[PBEsol] MnFe9CoPt (I4/mmm), I4/mmm order with 0% unlike pairs: E_form = 0.0 eV atom⁻¹
[vdW-DF3-opt2] Rb2CaMgAs2 (P-4m2): E_form = -0.8 eV atom⁻¹
[SOGGA] ordered Sn0.2Ge0.8Se (Immm): E_form = -0.3 eV atom⁻¹
[PET-MAD-S 1.6+D3(BJ) (machine-learned potential)] CHN (I4mm): E_form = 0.3 eV atom⁻¹
[PET-OMat-S (machine-learned potential)] PdCo3Mn4 (P4/mmm): E_form = -0.1 eV atom⁻¹
[r2SCAN] BaSBr (Immm): E_form = -2.2 eV atom⁻¹
[MACE-MPA-0 (machine-learned potential)] Sn6Pd4AuCo (P-3m1): E_form = -0.4 eV atom⁻¹
[PBEsol] NbRh2 (Fd-3m): E_form = -0.2 eV atom⁻¹